1. BaPd2Bi3 (R-3m), neutral Ba vacancy, 24-atom cell: DFT-r2SCAN mean outward shift of the defect site's first shell of neighbours -0.171 Å, largest shift of a host atom 0.185 Å